Simulation summary

Calculations on Cs<sub>2</sub>SnF<sub>6</sub> [Fm-3m] with HSE06@PBE yield a calculated electronic band gap of 8.20 eV.
With PBE, we obtain for RhCuAl<sub>4</sub> [Cmmm] (pressurized to 5 GPa) a calculated electronic band gap of 0.00 eV.
With LDA, we obtain for delta-WN [P-6m2] (+2% isotropic strain within the (0001) plane) a minimum optical phonon frequency ω<sub>min</sub> at the Γ point (imaginary modes negative) of 467.6 cm-1.
With SevenNet-0 (machine-learned potential), we obtain for FeNiTe<sub>2</sub> [P-3m1] (-1.2% isotropic strain within the (11-20) plane) an average volume per atom of 18.0 A^3/atom.